Compound & Case & Theory & Remark & Electric quadrupole interaction constant C_Q(⁶⁷Zn) [MHz] \\
\hline
amorphous InGaZnO4 with a low mass density of 5.24 g cm⁻³ & Zn atom (bonded to 4 O; 3.59 Å from the defect) at interstitial H (charge -1; as a hydroxyl; nearest metals Ga at 2.5 Å, In at 2.6 Å, In at 2.8 Å, In at 2.8 Å and In at 3.1 Å) & LAK on r2SCAN geometries & such values missed their lab check; a learned potential made the glass; metals trap two of the electrons, and in HSE06 such forms are almost never as stable as charge +1 & -22.8 \\